DFT results

Crystal & Space group & System & Theory & Remark & Result \\
\hline
In8Rh(PF6)7F6 & #1 & (110) surface plane & r2SCAN & perhaps lowered by a distortion & surface energy σ 0.12 J m-2 \\
Ga3SbTe3 & Cm & (310) surface & r2SCAN+rVV10 & - & surface energy σ 0.53 J m-2 \\
Y2FeC2 & #62 & - & r2SCAN+rVV10 & - & enthalpy of formation -0.31 eV atom⁻¹ \\
MgAu2Zn & Fm-3m & no spin & r2SCAN & - & enthalpy of formation -0.43 eV atom⁻¹ \\
Zr3MoN6 & #36 & - & HSE06 & - & theoretical band gap E_g 2.46 eV \\
Hg8Zn7NiO16 & #166 & - & r2SCANh & - & volume 13.3 Å^3/atom \\
Sc4ZrN5 & I4/mmm & - & r2SCAN & - & enthalpy of formation -2.16 eV atom⁻¹ \\
NdRh3Sb2 & #12 & - & r2SCAN & - & incompressibility 144 GPa \\
Ag16Sn7ReTe8S16 & #42 & - & r2SCAN+rVV10 & - & enthalpy of formation -0.20 eV atom⁻¹ \\
Cs2TiGe3O9 & #176 & - & r2SCAN & - & magnetic moment per atom 0.00 μB/atom \\
Pd5Si & #12 & S_i center & r2SCAN & - & binding energy of a single interstitial S atom -0.77 eV; volume occupied by a single inserted S atom 20.3 Å^3; change in total magnetic moment of the cell on adding one S atom 0.00 Bohr magnetons \\
Bi2Nb3S6 & #193 & - & r2SCAN & - & enthalpy of formation -1.06 eV atom⁻¹ \\
BaNdMn2O5 & P4/mmm & - & r2SCAN & 4f moments left out & magnetic moment per atom 0.00 μB/atom \\
Ba2Rh2Pb & #71 & (011) surface plane & r2SCAN & perhaps lowered by a distortion & surface energy σ 0.51 J m-2 \\
Al4Bi3As & #121 & - & r2SCAN+rVV10 & - & density ρ 5.74 g/cc; signed distance to the hull of all other phases (positive above) 45 meV atom⁻¹; cohesive energy E_c 3.32 eV atom⁻¹ \\
Rb4CaCl6 & #167 & - & r2SCAN+rVV10 & - & incompressibility 19 GPa \\
Ba5Nb3O12F & #176 & - & r2SCAN+rVV10 & - & magnetic moment per atom 0.00 μB/atom \\
BaSr3Sb2O & #107 & - & r2SCAN+rVV10 & - & magnetic moment per atom 0.00 μB/atom \\
ScZr2N3 & #71 & (103) surface plane & r2SCAN & - & r2SCAN-calculated energy of nondissociative adsorption of CH4 -0.13 eV \\
Co7IrPd24 & Pm-3m & - & r2SCAN & - & shear modulus of elasticity 69 GPa; Young's modulus 185 GPa \\
CaSiO3 & C2/c & (11-1) surface & r2SCAN & perhaps lowered by a distortion & surface energy σ 0.76 J m-2 \\
BiOS & #139 & - & optB86b-vdW & - & volume 18.9 Å^3/atom \\
GdRh2Zn & #123 & - & r2SCAN & the magnetic order is undecided & magnetic moment per atom 0.00 μB/atom \\
Zn2WO4 & C2/c & P on O's site & r2SCAN, against HSE06's band edges & - & donor transition level below the conduction band minimum 1.10 eV; acceptor charge transition level referenced to the VBM 0.77 eV; min(E_T − E_V, E_C − E_T) for the deepest defect level 0.77 eV; defect emission peak energy 0.17 eV; classical capture barrier 0.01 eV \\